Calculated properties

compound & space group & system & method & result & lab value \\
\hline
Ba$_5$Hf$_4$S$_{13}$ & I4/mmm & - & HSEsol, of the electrons alone, at long wavelengths & birefringence magnitude 0.068; refr. index 2.632 & - \\
SrLaRh$_2$O$_6$ (011) surface & Pmn2$_1$ & - & DFT-r2SCAN & surface energy γ 1.4 J/m^2 & - \\
Be$_4$B$_6$O$_{12}$S & P6$_3$mc & - & DFT-r2SCAN & lattice thermal conductivity along the a axis at room temperature from the Boltzmann transport equation with r2SCAN 16.96 W/(m K); component of the lattice thermal conductivity tensor along b at room temperature (DFT-r2SCAN, BTE) 16.96 W/(m K); κ$_L$,c(300 K) from DFT (r2SCAN) + phonon BTE 45.85 W/(m K); mean free path above which phonons carry half of the heat at room temperature (Boltzmann transport, r²SCAN) 204.7 nm; average lattice thermal conductivity κ$_L$ at room temperature without isotope scattering (Boltzmann transport equation, r2SCAN) 26.85 W/(m K); relative weight of four-phonon processes in the scattering of heat-conducting phonons at room temperature (r2SCAN Boltzmann transport) 4.0 % & - \\
KNbSe2 & P63/mmc & - & r²SCAN+rVV10 & ρ 5.33 g/cm^3; energy relative to competing phases 7 meV atom⁻¹; atomization energy per atom 4.47 eV atom⁻¹ & - \\
HgWS2 & P-3m1 & - & r²SCAN+rVV10 & elastic shear modulus 25 GPa; E-modulus 65 GPa & - \\
Mg$_2$ZnSe$_2$S & Cmc2$_1$ & - & DFT-HSE06 & cell volume per atom 24 Å^3/atom & - \\
NiBeSi & Pnma & - & DFT-r2SCAN & phonon-limited resistivity at room temperature along the most conductive direction (r2SCAN) 13.62 μΩ·cm; r2SCAN electrical resistivity anisotropy ratio (max/min) 1.47; electrical resistivity due to phonon scattering at 77 K, calculated with Ziman's formula and the r2SCAN functional 1.58 μΩ·cm; temperature coefficient of resistivity (TCR) due to electron-phonon scattering at room temperature, calculated with r2SCAN 0.415 % per K; Drude mean free time of electrons at room temperature from the r2SCAN functional 21.0 fs; Drude plasma frequency calculated with r2SCAN 3.81 eV & - \\
Y$_3$As$_2$Se & Immm & - & r²SCAN+rVV10 & elastic shear modulus 58 GPa; E-modulus 141 GPa & - \\
cotunnite-type zirconium dioxide (001) surface & - & - & DFT-r2SCAN & surface energy γ 1.2 J/m^2 & ZrO2 (monoclinic, P21/c): mean surface energy 2.9 J/m² (surface enthalpy, hydrated surface, averaged over facets, calorimetry on nanoparticles) \\
AgGaTe2 & I-42d & - & DFT-HSE06 & heat of formation -0.4 eV atom⁻¹ & formation enthalpy -140.2 kJ/mol \\
CaRh$_3$Ga$_2$ & P6/mmm & - & DFT-r2SCAN & cell volume per atom 17 Å^3/atom & - \\
ZrTa$_2$S$_6$ & P$\bar{3}$1m & start: r²SCAN & G0W0@r²SCAN & hot-electron lifetime at 2 eV (G0W0) 1.8 fs; electron inelastic mean free path λ at 2 eV in the G0W0 approximation 0.5 nm; quasihole lifetime at 2 eV from one-shot GW 8.4 fs; hole λ$_{inel}$ (2 eV, G₀W₀) 3.3 nm; electron inelastic mean free path λ at 5 eV in the G0W0 approximation 0.7 nm & - \\